* Co3Ni3Ge2Si2 (Cm): DFT-PBEsol formation energy -0.35 eV per atom
* carbon dioxide (CO2) (P4_2/mnm): rev-vdW-DF2 onset of strong absorption (10 per μm) 7.688 eV, reflectance at 589 nm 5.178 %, refractive index at 589 nm 1.589, extinction coefficient at 589 nm 0.000, refractive index at 193 nm 1.941, extinction coefficient at 193 nm 0.000; vs lab value: CO2 (solid, Pa-3): refractive index 1.41 (at 589 nm)
* YZrTiNi9 (R3m): DFT-r2SCAN density of states within about 0.4 eV of the Fermi level 1.026 states/eV per atom
* Ba2InBi5 (I4mm), -2.4% uniaxial strain along [110]: DFT-HSE06 density of states within about 0.2 eV of the Fermi level 0.553 states/eV per atom, energy relative to the unstrained cell 1.441 meV/atom, uniaxial stress, positive in tension -0.517 GPa
* Be2Hg3Se2Te3 (R3m): MGGAC hole mass (harmonic mean over directions) 0.284 m_e
* ordered Ta1.5Nb1.5W2Mo2 (Cmmm): PBEsol+DMFT largest lasting moment of a d shell in the paramagnet 0.084 μB, largest instantaneous moment of a d shell 1.740 μB, mass enhancement of the quasiparticles 1.048
* Lu3SnC (Pm-3m): WC density of states within about 0.2 eV of the Fermi level 0.409 states/eV per atom
* TaRh (P2_1/m): DFT-PBEsol (remark: without LO-TO splitting) highest zone-center phonon 212 cm⁻¹
* Zr2PdSi2 (Immm): DFT-PBEsol formation energy -1.02 eV per atom
* Al7P5As2 (R3m): DFT-HSE06 computed smallest direct gap 2.991 eV
* Nb11Ta (Cmmm): vdW-DF3-opt2 computed band gap 0.00 eV
* Pd2Co3Pt2Ni (I-4m2), +0.75% isotropic strain within the (100) plane: DFT-HSE06 spin polarisation near the Fermi level -38.13 %, largest spin moment on one atom 2.493 μB